First-principles data

At the DFT (PBE) level, SnSiGeO6 in P1 ((001) in-plane biaxial strain of -4.5%) shows a calculated smallest direct gap of 3.009 eV.

According to SevenNet-l3i5 (machine-learned potential), Fe3TeO6 in R3 has a compression modulus of 88 GPa.

According to r2SCAN meta-GGA, LaLuSc2O6 in P-3m1 has a harmonic mean of the directional hole effective masses of 2.012 m_e.

At the DFT (PBEsol) level, SnHfPb2O6 in I4mm (same cell size and shape as Pb2HfTiO6) (remark: without LO-TO splitting) shows a maximum zone-center phonon frequency (no LO-TO splitting) of 875 cm^-1.

At the PBE+D3(BJ) level, AlB5N6 in P3m1 shows a lattice parameter along the a axis of 2.553 angstrom, a cell length c of 22.00 angstrom, a crystal density of 2.208 g/cm³ and a mean nearest-neighbour distance of 1.522 angstrom.

At the TASK level, TiSiO4 in P2_1/c shows a harmonic mean of the directional hole effective masses of 1.756 m_e.

According to DFT-LDA, AlGa2SbAs2 in P3m1 (remark: without LO-TO splitting) has a maximum zone-center phonon frequency (no LO-TO splitting) of 369 cm^-1.

According to DFT (PBE), FeTeS in P21/c (+1% uniaxial strain along [010]) has a mean atomic volume of 17 Å3/atom.